Computed values

crystal  space group  case  theory  remark  result
Pd3AuSb8  R-3  (0001) surface, 3.8 Å film  HSE06  -  mean density of states in a window of roughly ±0.2 eV centred on EF 0.317 states/eV per atom
V3W6Cr2(110) surface  C2/m, no. 12  film thickness 4.2 Å  HSE06  -  mean density of states in a window of roughly ±0.2 eV centred on EF 0.722 states/eV per atom
bct elemental tin(101) surface  I4/mmm, no. 139  film thickness 12.8 Å  GGA-PBEsol  -  mean density of states in a window of roughly ±0.2 eV centred on EF 0.616 states/eV per atom
Ru5Ni3  P3m1, no. 156  -  r²SCAN  -  mean density of states in a window of roughly ±0.2 eV centred on EF 1.132 states/eV per atom; Voigt–Reuss–Hill shear modulus 127.5 GPa; Young's modulus (Voigt–Reuss–Hill average) 332.6 GPa; elastic stiffness c11 480.6 GPa; elastic stiffness c12 199.0 GPa; elastic stiffness c13 173.1 GPa
RuCuZn2  -  (110) film, about 8 Å thick  MGGAC  -  mean density of states in a window of roughly ±0.2 eV centred on EF 0.467 states/eV per atom
ordered TiS0.5Te1.5  Pm, no. 6  two-dimensional crystal, layer count 2  rVV10  -  mean density of states in a window of roughly ±0.2 eV centred on EF 0.421 states/eV per atom
LuSn2  -  (001) slab, thickness ≈ 8 Å  LDA+U  -  mean density of states in a window of roughly ±0.2 eV centred on EF 0.526 states/eV per atom
Ti6CrGa5(001) surface  Immm, no. 71  film thickness 18.0 Å  LDA  -  mean density of states in a window of roughly ±0.2 eV centred on EF 0.975 states/eV per atom
IrRhZnSi  F-43m  (110) surface, 6.3 Å film  HSE06  doubtful  mean density of states in a window of roughly ±0.2 eV centred on EF 0.309 states/eV per atom
MnFe4  Fmmm  (001) surface, 9.9 Å film  GGA-PBEsol  -  mean density of states in a window of roughly ±0.2 eV centred on EF 1.140 states/eV per atom; spin polarisation near the Fermi level 19.13 %; highest spin magnetic moment among all atomic sites 2.429 Bohr magnetons
Zr2Ni2Sb  -  (100) slab, ~10 Å thick, indexed on the ordered crystal's axes, outermost Ni replaced by Co  GGA-PBEsol  -  mean density of states in a window of roughly ±0.2 eV centred on EF 0.818 states/eV per atom
IrRh8(001) surface  I4/mmm, no. 139  film thickness 3.8 Å  r²SCAN  -  mean density of states in a window of roughly ±0.2 eV centred on EF 2.093 states/eV per atom